Within r2SCAN + SOC, holes in Sb2O3 (Pccn) is found to have a Seebeck coefficient at 300 K and a carrier concentration of 1e+18 cm⁻³ of 511 uV/K, a Seebeck coefficient at 300 K and a carrier concentration of 1e+19 cm⁻³ of 316 uV/K, a Seebeck coefficient at 300 K and a carrier concentration of 1e+20 cm⁻³ of 142 uV/K and a Seebeck coefficient at 300 K and a carrier concentration of 1e+21 cm⁻³ of 60 uV/K.